Simulation summary

α-cristobalite SiO2(101) with 4.9 OCH3 per nm², etch step (*O)3Si(OCH3) + HF(g) + H2O(g) → (*O)2SiF(OCH3) + *OH + H2O(g) (HF breaking the Si-O back bond, with H2O as the proton's relay), supercell cross-section 1.63 nm²; r²SCAN+rVV10; lower bound on the transition state's imaginary frequency 309 cm-1